First-principles data

With one-shot HSE06 on r²SCAN+rVV10 orbitals and geometries, we obtain for a free-standing (101) slab of tetragonal (P42/nmc) ZrO2 with 6 cation layers (indexed on a 3.6 × 3.6 × 5.2 Å cell, bare, doped with 1 Ge for Zr per 45 Å² cell, dopants in the second cation layer) (remark: the same calculation in r2SCAN+rVV10 missed its lab check) a segregation energy from the film's middle (negative if favorable) of -0.069 eV per Ge.